[HSE06+D3(BJ)] Se vacancy with added 2 H near the interface of amorphous HfO2 on monolayer WSe2, within 1L WSe2, 1.6 Å away from interface no. 1 (remark: one site in one model; one charge is only metastable; this method missed its lab check): (-1/-2) charge transition level above the VBM of monolayer WSe2 = 1.76 eV, (-2/-3) charge transition level above the VBM of monolayer WSe2 = 1.81 eV, (-3/-4) charge transition level above the VBM of monolayer WSe2 = 2.27 eV
[HISS] O dangling bond (backed by one Al) near the interface of amorphous Al2O3 on monolayer WSe2, within non-crystalline Al2O3, 1.2 Å from interface no. 2 (remark: one site in one model; one charge is only metastable; the defect moves or rebonds away from this site; the same calculation in HSE06 missed its lab check): (0/-1) charge transition level above the VBM of monolayer WSe2 = -1.28 eV